Simulation summary

Within DFT (r2SCAN), the (001) surface of AlCu [Pmmn] (5.2 Å film) is found to have an E_vac − EF of 3.82 eV.
The (100) surface of CSi2 [No. 44] (4.8 Å film) was studied in RPBE, where its E_vac − EF equals 5.06 eV.